r2SCAN predicts that ThIr2Sn2 (space group P4/nmm) has a calculated E_gap of 0.00 eV.